r²SCAN run on amorphous In-Ga mixed oxide with a molar In-to-Ga ratio of 3:1, O atom (bonded to 4 In at 2.07 to 2.30 Å), pristine, quenched model 1 (remark: such values missed their lab check; a learned potential made the glass) finished: C_Q(¹⁷O) = 3.27 MHz, EFG asymmetry parameter η = 0.48
r²SCAN run on c-BN, antimony replacing boron, charge state +1, 1 unpaired electron finished: separation between the antimony atom and each of its 3 nearest nitrogen atoms = 1.91 angstrom, harmonic antimony–nitrogen stretch constant for the 3 closest nitrogen atoms = 25.4 eV/Å², d(Sb–N) for the 4th nearest N atom = 1.93 angstrom, k_stretch(Sb–N) for the 4th nearest N = 25.7 eV/Å²
ωB97M-V//ωB97X-D3(BJ) run on gas-phase dissociative electron attachment e⁻ + W(CO)5(NCMe) → W(CO)4(NCMe)⁻ + CO, NCMe: acetonitrile (remark: not checked against measurements) finished: thermochemical reaction threshold ΔE(0 K) = 0.61 eV
r²SCAN run on amorphous In-Ga-Zn-O (In:Ga:Zn = 1:1:4), In atom (bonded to 5 O; 3.60 Å from the defect) at an O vacancy holding one H (charge +1; as H on metal; the missing O was bonded to 1 Ga and 3 Zn; nearest metals Ga at 1.7 Å, Zn at 1.9 Å, Zn at 2.5 Å, Zn at 2.6 Å and Zn at 3.2 Å) (remark: not checked against measurements; a learned potential made the glass; includes a lasting rearrangement of the glass; without the cell's charged background, about 0.2 eV higher per unit of positive charge; with the core hole its sign may differ) finished: In 1s binding energy shift without final-state effects, relative to the In average in the defect-free film = 0.19 eV, initial-state In 1s core-level shift (CLS) from the same atom's binding energy in the pristine structure = 0.20 eV
r2SCAN+rVV10 run on α-cristobalite SiO2(101) with 4.9 single silanols per nm², gain peak (mostly the bend of OH bonded to Hf and Si) in the infrared difference spectrum (after less before, reacting groups only, field normal to the surface, 20 cm-1 line width) of the step O-H* + HfCl4 → O-HfCl3* + HCl, 1.6 nm² cell (remark: not checked against measurements; the product may have lower forms) finished: IR intensity gain per cell, expressed as a single line of equal peak height = 130 km/mol
a mean-field microkinetic model on RPBE//rev-vdW-DF2 (worse than guessing on published processes) run on thermal atomic layer deposition of Ru on Ru(0001) from RuO4 and N2H4, with RuO4 dosed first, doses: 10 Pa for 2 s then 100 Pa for 10 s, with 5 s purges (remark: this model missed its lab check; no growth of Ru, with solid RuO2 favoured; that may be false, as this functional puts deposition too far uphill) finished: net Ru gain per ALD cycle at a substrate temperature of 200 °C = 0.00 atoms/nm²
r2SCAN+rVV10 run on HNO3 adsorbed on the clean Cu(111) surface, molecularly adsorbed at 1.14 per nm² (remark: at best metastable, as a reacted form is lower in r2SCAN+rVV10) finished: Bader charge on the adsorbate (net, positive for electron loss) = -1.17 e, work function shift upon adsorption = -0.03 eV
rev-vdW-DF2 run on CHC-covered Al-terminated RuAl(100), surface cell area 1.07 nm² (remark: not checked against measurements) finished: mean reaction energy per adsorbate for forming the adlayer from CH4(g) and H2(g), at 0.9 nm⁻² = 3.45 eV, mean reaction energy per adsorbate for forming the adlayer from CH4(g) and H2(g), at 1.9 nm⁻² = 3.44 eV, mean reaction energy per adsorbate for forming the adlayer from CH4(g) and H2(g), at 3.7 nm⁻² = 3.45 eV, mean reaction energy per adsorbate for forming the adlayer from CH4(g) and H2(g), at 5.6 nm⁻² = 3.49 eV, mean reaction energy per adsorbate for forming the adlayer from CH4(g) and H2(g), at 7.4 nm⁻² = 3.52 eV, mean reaction energy per adsorbate for forming the adlayer from CH4(g) and H2(g), at 8.4 nm⁻² = 3.58 eV
LAK on r2SCAN geometries run on amorphous In-Ga mixed oxide with a molar In-to-Ga ratio of 1:1, H atom (neighbours In at 1.87 Å (which has 4 O), In at 1.96 Å (4 O); nearest O at 2.57 and 2.68 Å) at an O vacancy holding one H (charge +1; as H on metal; the missing O was bonded to 3 In; nearest metals In at 2.0 Å, In at 2.1 Å, In at 2.5 Å, Ga at 3.2 Å and In at 3.5 Å) (remark: such values missed their lab check, which had only other elements; a learned potential made the glass) finished: nuclear quadrupole coupling constant C_Q of ²H = 0.057 MHz, EFG asymmetry parameter η = 0.23
r2SCAN+rVV10 run on isolated Mo adatom on the bare InP(110) surface (remark: this method missed its lab check on metal adatoms; functionals disagree on its spin; one such structure, met by chance) finished: adsorption energy vs. the gas-phase atom in the incorporated or restructured geometry = -3.448 eV
PBEsol run on α-Al, substitutional tantalum impurity (remark: this method missed its lab check) finished: ΔE_f at a hydrostatic volume change ΔV/V_0 = -1.5% = 0 meV, ΔE_f at a hydrostatic volume change ΔV/V_0 = +1.5% = 4 meV, E_f(ε) − E_f(0) for biaxial strain ε = -2% in the (111) plane = 4 meV, E_f(ε) − E_f(0) for biaxial strain ε = +2% in the (111) plane = 23 meV, formation energy relative to the unstrained crystal at -1% strain under [100] uniaxial stress = -2 meV, formation energy relative to the unstrained crystal at +1% strain under [100] uniaxial stress = -2 meV
LAK on r2SCAN geometries run on reduced-density amorphous InGaZnO4 (ρ = 5.53 g cm⁻³), O atom (bonded to 2 In and 1 Ga; 1.93 Å from the defect) at an O vacancy (charge 0; the missing O was bonded to 2 In and 1 Ga; nearest metals Ga at 1.2 Å, In at 1.8 Å, In at 2.6 Å, Ga at 3.3 Å and Zn at 3.6 Å) (remark: such values missed their lab check; a learned potential made the glass) finished: C_Q(¹⁷O) = 5.14 MHz
r2SCAN+rVV10 run on β-Si3N4(0001) with 6.0 NH2 and 6.0 NH per nm², band of the antisymmetric deformation of CH3 bonded to O (mixed with the antisymmetric deformation of CH3 bonded to C; 2 modes per cell) at the reacting site after the step N-H* + Hf(MeCp)2Me(OMe) → N-Hf(MeCp)2(OMe)* + CH4, 1.5 nm² cell (remark: such values missed their lab check in r2SCAN+rVV10; the product may have lower forms) finished: ω_harm (lowest mode of the band) = 1473 cm^-1, upper end of the band's harmonic frequency range = 1488 cm^-1
transition-state theory on ωB97M(2)//PBE0-D3(BJ) run on gas-phase reaction RuCl3 + SiH4 → RuHCl2 + SiH3Cl (remark: not checked against measurements; the reactants first form a complex; oxidative addition wasn't searched) finished: log10 of the effective first-order rate constant in s⁻¹ for 100 Pa of coreactant at 200 °C = 4.4, log10 of the effective first-order rate constant in s⁻¹ for 100 Pa of coreactant at 300 °C = 4.1, log10 of the effective first-order rate constant in s⁻¹ for 100 Pa of coreactant at 400 °C = 3.9
HSE06 on r2SCAN geometries run on amorphous In-Zn mixed oxide with a molar In-to-Zn ratio of 2:1, Zn atom (neighbours O at 2.01, 2.03, 2.12 and 2.25 Å; H at 1.71 Å; nearest metal Zn at 2.88 Å; 1.71 Å from the defect) at an O vacancy holding two H (charge 0; as two H on metals; the missing O was bonded to 2 In and 2 Zn; nearest metals In at 2.1 Å, Zn at 2.2 Å, Zn at 2.3 Å, In at 2.3 Å and Zn at 3.3 Å) (remark: such values missed their lab check; a learned potential made the glass) finished: ⁶⁷Zn C_Q = -21.3 MHz, EFG asymmetry parameter η = 0.25
r²SCAN run on tetragonal TaAl3 [I4/mmm, tetragonal], D022 structure, in tension along [001], other stresses relaxed finished: minimum eigenvalue of the acoustic tensor at 12.5% tensile strain = 43.7 GPa, minimum eigenvalue of the acoustic tensor at 15% tensile strain = 35.6 GPa
transition-state theory on optB88-vdW//r2SCAN+rVV10 run on TiN(100) (clean surface), reaction [C4H7O]* + Hf(NMe2)4 → NMe2* + [C4H7O]Hf(NMe2)3* (Hf(NMe2)4 = tetrakis(dimethylamido)hafnium) at a full inhibitor layer of butanal (bound by butanal → C4H7O* + ½ H2; 5.6 per nm²), at a gas pressure of 10 Pa, in a 1.78 nm² simulation cell (remark: not checked against measurements; from a constrained structure, not a true saddle; the final products' energy is unknown; with estimated vibrations) finished: log10 of the net rate per site in s⁻¹ at 150 °C, for this reaction in the absence of competing ones = -41.6, log10 of the net rate per site in s⁻¹ at 250 °C, for this reaction in the absence of competing ones = -35.1, log10 of the net rate per site in s⁻¹ at 350 °C, for this reaction in the absence of competing ones = -30.6
ωB97M-V//r2SCAN+rVV10 run on dimer-reconstructed Si(100)-(2×1) surface with each dimer atom capped by one H, etch step (*Ge)(*Si)(*SiH)SiH + H2O2(g) → (*Ge)(*Si)SiH(OH) + *SiH(OH) (H2O2 breaking the Si-Si dimer bond; Ge in place of one of the site's Si neighbours), 1.18 nm² surface cell (remark: not checked against measurements) finished: adsorption energy before reaction (negative if bound) = -0.25 eV, ΔE_rxn (separated reactants → product) = -5.37 eV
harmonic transition-state theory on optB88-vdW//rev-vdW-DF2 run on the reaction Ta(CH3)2Cl2* → Ta(CH3)Cl2* + CH3* on Si-terminated TaSi2(10-12) (remark: the same calculation in rev-vdW-DF2 missed its lab check on barriers; the surface itself rearranges; the saddle has no imaginary mode on a rigid slab; the saddle is mainly another motion than the bond's breaking) finished: log10 of the forward rate coefficient in s⁻¹ at 200 °C = 10.3, log10 of the forward rate coefficient in s⁻¹ at 300 °C = 10.7, log10 of the forward rate coefficient in s⁻¹ at 400 °C = 11.0, base-10 logarithm of the per-site reverse rate constant in s⁻¹ at 300 °C and unit coverages = -0.1
r²SCAN run on Ca/Zr co-substituted wurtzite GaN with cation-site fractions of 16.7% Ca and 16.7% Zr, cell and ions relaxed to zero stress, single Ga32Ca8Zr8N48 SQS cell (remark: the same calculation in r2SCAN+rVV10 missed its lab check) finished: high-frequency relative permittivity ε_∞ perpendicular to c = 5.93, ε_∞,∥ = 6.03
PBEsol ΔSCF on r2SCAN+rVV10 geometries run on hydroxylated (-111) face of monoclinic-phase HfO2 bearing 2.3 terminal and 2.3 bridging OH groups per square nanometer, Br atom (in Br3Hf; bonded to Hf, and to Hf of the surface; Br-Hf 2.66 Å, Br-surface Hf 2.87 Å) of the adsorbed product of the step O-H* + HfBr4 → O-HfBr3* + HBr, surface concentration Γ = 0.76 nm⁻² (remark: not checked against measurements; the product may have lower forms) finished: Br 3d5/2 binding energy shift relative to Br bonded to Hf in gas-phase HfBr4 = -2.08 eV
PW6B95-D3(BJ)//ωB97X-D3(BJ) run on gas-phase reaction MoF6 + cyclo[CH2SiH2CH2SiH2] → Mo(CH2SiH2CH2SiH2F)F5, second reactant: a molecular model of a carbosilane ring of two Si; surface modeled: a low-k organosilicate (remark: not checked against measurements) finished: enthalpy of the singlet transition state relative to the separated reactants at 298 K = 110.3 kJ/mol
PBEsol ΔSCF on r2SCAN+rVV10 geometries run on Mo(110), with half a layer of O in threefold hollows (2×1), Hf atom (in Cl3Hf; bonded to 3 Cl, and to 2 O and Mo of the surface) of the adsorbed product of the step HfCl4 → HfCl3* + Cl*, coverage 0.89 per nm² (remark: its lab check passed, but had no case like this; its calibration, in a metal, may not carry over; the product may have lower forms; less sure for a transition metal in a compound) finished: Fermi-referenced Hf 4f7/2 XPS binding energy calibrated to a single measured peak = 16.01 eV
RPBE//rev-vdW-DF2 run on Si-terminated HfSi(210) (unit cell with b < c < a) with an adsorbed layer of NH2, surface cell area 1.07 nm² (remark: not checked against measurements; lies above a mixture of thinner and denser layers in rev-vdW-DF2) finished: mean reaction energy per adsorbate for forming the adlayer from NH3(g) and H2(g), at 14.0 nm⁻² = 0.46 eV